Neutral Pt on the Pd site (Pt_Pd) in tetragonal MnPt4PdAs (P4/mmm) (28-atom cell) was studied in r2SCAN-L, where its density of states within about 0.4 eV of the Fermi level equals 0.418 states/eV per atom, its spin polarisation near the Fermi level equals 26.92 %, its net spin moment of the cell equals 18.41 μB and its largest spin moment on one atom equals 4.063 μB. As substituting for Se in CaCu2Sb2O4Se2 (P-1) (1 in 8) was studied in rVV10, where its density of states within about 0.4 eV of the Fermi level equals 0.416 states/eV per atom. Ta6WMo (I4/mmm) was studied in HSEsol, where its density of states within about 0.4 eV of the Fermi level equals 0.896 states/eV per atom. A neutral missing Pd atom (V_Pd) in tetragonal Hf2PdNi9 (P4/mmm) (48-atom cell) was studied in DFT (r2SCAN), where its density of states within about 0.4 eV of the Fermi level equals 0.761 states/eV per atom, its spin polarisation near the Fermi level equals -48.40 % and its largest spin moment on one atom equals 0.824 μB. trigonal Pt2AuTe3 (P-3m1) was studied in r2SCAN+SOC, where its density of states within about 0.4 eV of the Fermi level equals 0.380 states/eV per atom. Within DFT (r2SCAN), a Cd-on-Au substitution (Cd_Au) in monoclinic TiAu4 (C2/m) (1 in 24) (remark: doubtful: the average over energy may be far from the value at the Fermi level itself, and can even change the other way) is found to have a density of states within about 0.4 eV of the Fermi level of 0.723 states/eV per atom. Within hybrid DFT (HSE06), an As-on-P substitution (As_P) in tetragonal Ta4CoP (P4/mcc) (1 in 4) is found to have a density of states within about 0.4 eV of the Fermi level of 0.416 states/eV per atom. A Ni-on-Pt substitution (Ni_Pt) (next to 6 Cu, 2 In and 4 Pt) in monoclinic Pt3Cu2In (C2/m) (1 in 18) was studied in DFT (PBEsol), where its density of states within about 0.4 eV of the Fermi level equals 0.448 states/eV per atom. Within hybrid DFT (HSE06), neutral O at an interstitial site (O_i) in tetragonal ScBiSe (P4/nmm) (24-atom cell) is found to have a density of states within about 0.4 eV of the Fermi level of 0.306 states/eV per atom. Neutral Se on the S site (Se_S) (site 1 of 2) in monoclinic Sc4AuSeS2 (P2/m) (32-atom cell) was studied in DFT (r2SCAN), where its density of states within about 0.4 eV of the Fermi level equals 0.552 states/eV per atom. A Zr-on-Ta substitution (Zr_Ta) in tetragonal TiNb2TaC4 (P4/mmm) (1 in 4) was studied in GAM, where its density of states within about 0.4 eV of the Fermi level equals 0.339 states/eV per atom. A Sn-on-Ti substitution (Sn_Ti) in tetragonal Ba3Ti2O6 (I4/mmm) (1 in 6) was studied in DFT (PBEsol) (remark: doubtful: it relaxed to a cell whose proportions differ from the given one's by over 8%), where its density of states within about 0.4 eV of the Fermi level equals 0.395 states/eV per atom. tetragonal VPd12Ag3 (P4/mmm) was studied in DFT (LDA), where its density of states within about 0.4 eV of the Fermi level equals 1.031 states/eV per atom. Zr substituting for Ta in alpha-Ta2C (P-3m1) (1 in 18) was studied in r2SCAN+SOC, where its density of states within about 0.4 eV of the Fermi level equals 0.251 states/eV per atom. A Ni-on-Ir substitution (Ni_Ir) in tetragonal Hf2MnIr (P4/mmm) (1 in 8) was studied in hybrid DFT (HSE06), where its density of states within about 0.4 eV of the Fermi level equals 0.226 states/eV per atom. Neutral Cu on the Zn site (Cu_Zn) in hexagonal Hf3Cu2Zn3 (P-62m) (24-atom cell) was studied in DFT (PBEsol), where its density of states within about 0.4 eV of the Fermi level equals 0.777 states/eV per atom. tetragonal La2Ag4InGa3 (P-4m2) was studied in HISS, where its density of states within about 0.4 eV of the Fermi level equals 0.453 states/eV per atom. Within N12, Al substituting for Ge in SrPt4Ge12 (Im-3) (1 in 24) is found to have a density of states within about 0.4 eV of the Fermi level of 0.471 states/eV per atom. orthorhombic TiCuAl (Amm2) was studied in hybrid DFT (HSE06), where its density of states within about 0.4 eV of the Fermi level equals 0.357 states/eV per atom, its spin polarisation near the Fermi level equals -2.41 % and its largest spin moment on one atom equals 1.286 μB. Within DFT (LDA), hexagonal W4C3Si (P63/mmc) is found to have a density of states within about 0.4 eV of the Fermi level of 0.570 states/eV per atom. cubic La4PoTe3 (Pm-3m) was studied in hybrid DFT (HSE06), where its density of states within about 0.4 eV of the Fermi level equals 0.628 states/eV per atom, its highest zone-centre vibration of the computed cell equals 145.7 cm⁻¹ and its energy of mixing from LaPo and LaTe in the Fm-3m structure equals 6.182 meV/atom. A neutral missing Mn atom (V_Mn) in tetragonal MnFe5Co2 (I4/mmm) (32-atom cell) was studied in DFT (r2SCAN), where its density of states within about 0.4 eV of the Fermi level equals 0.546 states/eV per atom, its spin polarisation near the Fermi level equals -47.09 %, its net spin moment of the cell equals 78.89 μB and its largest spin moment on one atom equals 3.397 μB. Neutral Pt on the Ir site (Pt_Ir) (next to 8 Al and 2 Cu) in tetragonal Ir2PtCuAl8 (P422) (24-atom cell) was studied in SCAN, where its density of states within about 0.4 eV of the Fermi level equals 0.401 states/eV per atom. A neutral Os interstitial (Os_i) in tetragonal YOs2Si2 (I4/mmm) (25-atom cell) was studied in HSEsol, where its density of states within about 0.4 eV of the Fermi level equals 0.386 states/eV per atom.